DFT results

compound; space group; functional; result
Cu2HgIn2S5; Cm, monoclinic; PBEsol; "shear modulus (VRH average) 23.82 GPa; Hill Young's modulus E_H 64.36 GPa; Poisson's ratio ν_H in the Hill approximation 0.351; longitudinal sound speed in the polycrystalline material 4.335 km/s; v_t (polycrystal) 2.079 km/s; Debye temperature (elastic) 249.8 K"
CaPd12; P6/mmm, hexagonal; GFN1-xTB (tight binding); "shear modulus (VRH average) 21.51 GPa; Hill Young's modulus E_H 61.07 GPa; second-order elastic constant C11 164.1 GPa; second-order elastic constant C12 118.8 GPa; second-order elastic constant C13 104.3 GPa; second-order elastic constant C33 161.2 GPa"